DFT results

compound; symmetry; functional; result
Mn3MgCu2O8; P4_332; r2SCAN+U; "G 67.1 GPa; elastic modulus (E) 178 GPa; Poisson's ratio 0.32; mass per unit volume 5.17 g/cm³; modulus of hydrostatic compression 168 GPa; universal anisotropy 0.27"
Ni2LaB2C; I4/mmm; r2SCAN meta-GGA; "5d-projected local density of states at the Fermi level per eV per lanthanum atom 0.39; 4f-projected local density of states at the Fermi level per eV per lanthanum atom 0.060; 3d-projected local density of states at the Fermi level per eV per nickel atom 0.55; 2p-projected local density of states at the Fermi level per eV per boron atom 0.18; 2p-projected local density of states at the Fermi level per eV per carbon atom 0.056"